Computed values

amorphous Ta2O5 with 4.7 OH per nm², surface O atom (bonded to 2 Ta; 1.9 Å below the adsorbate-free surface's top heavy atom) beside the adsorbed product of the step O-H* + TaCl5 → O-TaCl4* + HCl, coverage 0.79 per nm² by r2SCAN on r2SCAN+rVV10 geometries (remark: one small patch, and a learned potential made the glass; the surface is metastable, as it has a lower form; the product may have lower forms) => O Bader charge (ground state) -1.15 e, Bader charge on core-ionised O, counting the hole's positive charge -0.72 e